Simulation summary

compound & space group & case & functional & remark & result & experimental value \\
\hline
Ba6Bi3O2 & I4/mmm & - & r2SCAN+rVV10 & - & density of states within about 0.4 eV of the Fermi energy 0.671 states/eV per atom & - \\
CuTa & #221 & - & SG4 & - & density of states within about 0.2 eV of the Fermi energy 0.461 states/eV per atom & - \\
PdSn4 & Ccce & +3% uniaxial strain along [100], other dimensions held & r²SCAN & - & strain energy per atom 7.391 meV atom⁻¹; σ (uniaxial, tension positive) 3.031 GPa & - \\
Cu$_{2}$PbTe$_{3}$ & #44 & - & GGA-PBEsol & - & Debye temperature (elastic) 152.0 K & - \\
AuFe$_{2}$Y$_{3}$ & #123 & at the lattice parameters of Y$_{3}$Ru$_{2}$Au & HSE & - & net magnetic moment μ 0.9 μB/atom & - \\
IrPt$_{2}$Ru$_{3}$Sn$_{3}$Ti$_{3}$ & #44 & uniaxial strain ε = +2.25% along [100] & r²SCAN & doubtful: the average over energy may be far from the value at the Fermi level itself, and can even change the other way & density of states within about 0.4 eV of the Fermi energy 0.330 states/eV per atom & - \\
LuAgS2 & I41md & - & BLYP+D3 & doubtful & conduction-band effective mass 0.27 m_0 & - \\
C$_{4}$Hf$_{3}$NZr$_{2}$ & #160 & - & GGA-PBEsol & - & density ρ 10.55 g/cc; average nearest-neighbour interatomic distance 2.284 Å; unit-cell parameter a 3.265 Å; c 39.90 Å; average distance from the Zr site to its 6 nearest neighbors 2.317 Å & - \\
AgGaSe$_{4}$Zn$_{2}$ & #38 & - & GGA-PBEsol & - & 589 nm reflectivity 26.59 %; refractive index n (λ = 589 nm) 2.991; extinction coefficient at 589 nm 0.606; refractive index n (λ = 193 nm) 1.966; extinction coefficient at 193 nm 2.286 & - \\
NbMoW2Ru4Co8 & I4mm & - & r²SCAN & - & density ρ 12.01 g/cc; average nearest-neighbour interatomic distance 2.538 Å; unit-cell parameter a 5.213 Å; c 14.58 Å; average distance from the Mo site to its 12 nearest neighbors 2.597 Å & - \\
Ta6CrMo5 & Immm & - & HSE12 & - & calculated band-gap energy 0.0 eV & - \\
UPd4Sn & F-43m & - & PBEsol+SOC & doubtful & net magnetic moment μ 0.0 μB/atom & - \\
Hg$_{2}$STe$_{4}$Zn$_{3}$ & #160 & - & Stillinger-Weber (force field) & - & bulk modulus B$_{0}$ 52 GPa & - \\
AuF$_{6}$I & #148 & - & HSE & doubtful: it includes the strain energy of another functional's geometry & ΔE (vs. Immm phase) 0.46 meV atom⁻¹ & - \\
BaBi$_{2}$Zn$_{2}$ & #139 & +1.5% [110] uniaxial strain, lateral dimensions fixed & r²SCAN & - & density of states within about 0.2 eV of the Fermi energy 0.250 states/eV per atom; σ (uniaxial, tension positive) 0.783 GPa & - \\
L12 Au$_{3}$Cu & - & - & r²SCAN & - & heat of formation 0.0 eV/atom & Au3Cu (phase not stated): formation enthalpy -16.1 kJ/mol (298 K) \\